## W<sub>2</sub>IrPt (space group Pmm2, no. 25)
r2SCAN results
maximum first-shell Ir–neighbour separation r<sub>max</sub>: 2.825 Å

## Ir3Te5Se (space group Cm), +0.8% biaxial strain in the (010) plane
PBE results
maximum first-shell Ir–neighbour separation r<sub>max</sub>: 2.755 Å
ε<sub>zz</sub> (z normal to the (010) plane): -0.503 %

## SrYIr<sub>4</sub>C<sub>4</sub> (space group F222, no. 22), under 8 GPa pressure
PBEsol results
maximum first-shell Ir–neighbour separation r<sub>max</sub>: 2.169 Å
relative volume variation: -3.465 %

## RhIrO4 (space group Cmmm), at 16 GPa
PBEsol results
maximum first-shell Ir–neighbour separation r<sub>max</sub>: 1.946 Å
relative volume variation: -5.049 %

## IrMoO5 (space group Amm2)
r2SCAN results
maximum first-shell Ir–neighbour separation r<sub>max</sub>: 2.056 Å

## FeIrP (space group Amm2, no. 38)
PBE results
maximum first-shell Ir–neighbour separation r<sub>max</sub>: 3.083 Å

## IrPt<sub>3</sub>Si<sub>4</sub> (space group Pm, no. 6), biaxially strained by -1.2% in the (010) plane
r2SCAN results
maximum first-shell Ir–neighbour separation r<sub>max</sub>: 2.939 Å
ε<sub>zz</sub> (z normal to the (010) plane): 1.375 %

## Ru<sub>2</sub>IrNi (space group Pmm2, no. 25), [100] axis strained uniaxially by +0.5%
PBEsol results
maximum first-shell Ir–neighbour separation r<sub>max</sub>: 2.705 Å
mean transverse strain ε<sub>trans</sub>: -0.122 %

## TaMoIrCo<sub>5</sub> (space group Amm2, no. 38), biaxially strained by +3% in the (001) plane
PBE results
maximum first-shell Ir–neighbour separation r<sub>max</sub>: 2.708 Å
ε<sub>zz</sub> (z normal to the (001) plane): -2.048 %